Li2C2 (Cmce, #64) by DFT (r2SCAN) → ρ 1.34 g/cm³, cohesive energy Ec 4.67 eV/atom; vs observed: Li2C2 (orthorhombic, Immm): density = 1.31 g/cm³ (X-ray)
Ba2AgBiTe (P63/mmc) by r²SCAN+rVV10 → ρ 6.48 g/cm³, energy above the convex hull of competing phases 3 meV per atom, cohesive energy Ec 3.85 eV/atom
BeY2Si (Amm2, #38) by DFT (r2SCAN) → ρ 4.13 g/cm³, energy above the convex hull of competing phases 43 meV per atom, cohesive energy Ec 4.71 eV/atom, density of states at the Fermi level 0.60 per eV per atom
ReMo2AuBi4O16 (P1, #1), (100) surface plane, on: cation by DFT (r2SCAN) → H2O adsorption energy at a metal or metalloid cation site -1.77 eV, NH3 adsorption energy at a metal or metalloid cation site -2.37 eV, ΔΔE_ads(H2O − NH3) at a metal/metalloid ion site 0.60 eV
LaGdUO6 (P21/m) by DFT (r2SCAN) → ρ 8.42 g/cm³, energy above the convex hull of competing phases 9 meV per atom, cohesive energy Ec 7.05 eV/atom
Nb12N13 (P63/m, #176) by DFT (r2SCAN) → shear modulus μ 171 GPa, Young's modulus E 432 GPa
Rh2AgF7 (Imma, #74) by DFT (r2SCAN) → net magnetization 0.00 μB per atom
SnGe2Si (I-42d) by hybrid DFT (HSE06) → calculated direct band gap 1.05 eV